DFT results

With r2SCAN with independent particles and HSE06's gap, at 589 nm, we obtain for brookite titanium dioxide a refractive-index anisotropy Δn at 589 nm (when below the direct energy gap) of 0.091 and a n at 589 nm (for ħω < direct Eg) of 2.46.